Calculated properties

| Compound | Case | Theory | Remark | Quadrupole coupling C_Q of ⁷¹Ga [MHz] | Field-gradient asymmetry η |
|---|---|---|---|---|---|
| amorphous In-Ga-O with In:Ga = 1:5 | Ga atom (neighbours O at 1.84, 1.85, 1.87 and 1.89 Å; nearest metal Ga at 3.17 Å; 3.3 Å from the defect) at interstitial H (charge +1; as a hydroxyl; nearest metals Ga at 2.4 Å, Ga at 2.5 Å, Ga at 2.6 Å, Ga at 2.8 Å and Ga at 3.1 Å) | HSE06 on r2SCAN geometries | such values missed their lab check; a learned potential made the glass; includes a lasting rearrangement of the glass | 3.6 | 0.75 |